First-principles data

HSE06 gives a neutral missing silicon atom in PtSiSb (Pbca, #61) (24-atom cell, from the pure elements) (remark: doubtful: it includes the strain energy of another functional's geometry) a defect formation energy of 2.42 eV.

LDA predicts that a neutral tin self-interstitial in Sn3Ge2 (I-4m2, #119) (30-atom cell, Sn-rich) (remark: doubtful: it includes the strain energy of another functional's geometry) has a defect formation energy of 2.10 eV.

PET-MAD-S 1.6 (machine-learned potential) predicts that a neutral missing scandium atom (next to 2 C and 4 N) in Sc5CN4 (I4/m, #87) (30-atom cell, from the pure elements) has a defect formation energy of 9.23 eV.

MACE-MPA-0 (machine-learned potential) gives a neutral missing palladium atom (site 4 of 7) in Pd13Ni2 (P-1, #2) (30-atom cell, Ni-rich) a defect formation energy of 1.27 eV.

PBEsol gives a neutral Zn-on-Sc antisite in Sc4CdZnO8 (F-43m) (28-atom cell, from the pure elements) a defect formation energy of 7.31 eV.

r2SCAN gives a neutral missing titanium atom in ZrTi2N3 (I4/mmm, #139) (30-atom cell, from the pure elements) a defect formation energy of 2.41 eV.

r2SCAN+rVV10 gives a neutral B interstitial in TiNi2CuAl2 (Amm2) (24-atom cell, from the pure elements) a defect formation energy of 1.57 eV.

optB88-vdW gives a neutral missing tellurium atom in HfSnS2Te2 (P-3m1, #164) (24-atom cell, from the pure elements) a defect formation energy of 3.15 eV.